First-principles data

Task: estimate the DFT-PBEsol result for a (100)-oriented Rh5Ti surface (Cmmm) (slab thickness = 7.6 Å).
Answer: E_surf 2.84 J m⁻²